formula	space group	method	result
Na3PaU2Se6	C2/m	r2SCAN+rVV10	net magnetization 0.00 μB/atom
Zr8Sn4CN3	P-3m1	DFT-r2SCAN	wavelength at the reflectance minimum 630 nm; reflectance at the dip 49 %
Fe6NiGe	C2/m	DFT-r2SCAN	ΔE_f -0.02 eV per atom
KTlB2Br8	R-3	r2SCAN+rVV10	volume per atom 29.5 Å³ per atom
La2NTe	Cccm	DFT-HSE06	computed band gap 0.42 eV
CeNi9Ge4	I4/mcm	DFT-r2SCAN	Ce 5d partial density of states at the Fermi level per eV per Ce atom 0.70; Ce 4f partial density of states at the Fermi level per eV per Ce atom 1.11; Ni 3d partial density of states at the Fermi level per eV per Ni atom 0.84; Ge 4s partial density of states at the Fermi level per eV per Ge atom 0.055; Ge 4p partial density of states at the Fermi level per eV per Ge atom 0.43
ScNi2Al5	Immm	DFT-r2SCAN	Sc 3d partial density of states at the Fermi level per eV per Sc atom 0.53; Ni 3d partial density of states at the Fermi level per eV per Ni atom 0.26; Al 3p partial density of states at the Fermi level per eV per Al atom 0.19
C11H18N2O2	P-1	r2SCAN+rVV10	⟨V_Bader⟩(C) 7.6 Å3; ⟨V_Bader⟩(H) 6.3 Å3; ⟨V_Bader⟩(O) 17.3 Å3; ⟨V_Bader⟩(N) 13.4 Å3